monoclinic AlBO3 in C2/m, No. 12, (20-1) surface by r2SCAN meta-GGA -> valence band maximum below the vacuum level 7.0 eV
Ba2AsN3 in Cmcm, (100) surface by r2SCAN meta-GGA -> valence band maximum below the vacuum level 1.7 eV